Simulation summary

- orthorhombic Co6Ir (space group Cmcm): r²SCAN magnetic moment 1.72 μB per atom
- hexagonal ZnRu2La (space group P6_3/mmc): GGA-PBEsol volume 17.6 Å³ per atom
- monoclinic SiGeO4 (space group P2_1/c): GGA-PBE electron effective mass 0.33 electron masses
- tetragonal Zn2SSe (space group P4/mmm): LDA volume 16.6 Å³ per atom